Calculations on wurtzite ZnO co-doped with Li (16.7% of cation sites) and Ga (16.7% of cation sites) (zero pressure, one Zn₃₂Li₈Ga₈O₄₈ SQS) with LDA (remark: not checked against measurements) yield a longitudinal bulk acoustic wave velocity along the c axis, open circuit of 6.21 km/s.